AlN (aluminum nitride), Li incorporated on the Al sublattice next to Ca incorporated on the Al sublattice (LiAl–CaAl), charge -2, spin 1/2, about Cs symmetry, nucleus: N with 2 Al at 1.83 Å, 1 Li at 2.07 Å and 1 Ca at 2.16 Å, with the most spin | DD-PBE0 on HSE06 geometries | a_iso(¹⁴N): 22.9 MHz | axial part b of the ¹⁴N hyperfine interaction (A∥ = a_iso + 2b): 36.3 MHz | quadrupolar coupling constant CQ for nitrogen-14: 5.91 MHz | spin-up minus spin-down electron count in the atom's Voronoi cell: 0.784 electrons